{"formula": "CeCu₂Pb₂", "sg": "I4/mmm, no. 139", "xc": "DFT (PBEsol)", "magnetic moment per atom [μB/atom]": 0.17}
{"formula": "CdGaSbS", "sg": "R3m", "case": "+3% biaxial strain in the (11-20) plane, other dimensions held", "xc": "DFT (PBEsol)", "total energy per atom referenced to zero strain [meV/atom]": 17.29, "mean in-plane normal stress in the tension-positive convention [GPa]": 3.446}